Calculations on a Zn atom (bonded to 4 O; 3.07 Å from the defect) at an O vacancy holding one H (charge -1; as H on metal; the missing O was bonded to 2 In, 1 Ga and 1 Zn; nearest metals In at 2.0 Å, In at 2.2 Å, Zn at 2.5 Å, Ga at 3.0 Å and Zn at 3.1 Å) in a-In–Ga–Zn–O with cation ratio In:Ga:Zn = 2:1:3 with HSE06 on r2SCAN geometries (remark: such values missed their lab check; a learned potential made the glass; metals trap two of the electrons, and in HSE06 such forms are almost never as stable as charge +1) yield a ⁶⁷Zn NQCC (C_Q) of -17.5 MHz.
With HISS, we obtain for an O vacancy near the interface of amorphous ZrO2 on amorphous SiO2 (2.7 Å into the amorphous SiO2 from interface 2, at a site bonded to 2 Si) (remark: one site in one model; not converged with the cell's size; the same calculation in HSE06 missed its lab check) an effective electron correlation energy, U_eff, of the defect in charge state +1 of -1.06 eV.
Calculations on Mg in an interstitial position in GaSb-I (charge state +2) with DFT-r2SCAN yield a direction-independent on-site spring constant k of magnesium of 3.6 eV/Å².
With ωB97M-V//r2SCAN+rVV10, we obtain for the reaction P(SiH3)3(g) + Cl* → P(SiH3)2* + SiH3Cl(g) (exchange with a surface group; the two bonds swap partners) at a surface Ge atom on Cl-covered Ge(001)-2×1 (2.56 nm² cell) (remark: not checked against measurements) an energy of reaction between isolated reactants and isolated products of -0.76 eV and an E_rxn with the gaseous product still adsorbed, relative to the separated reactants of -0.78 eV.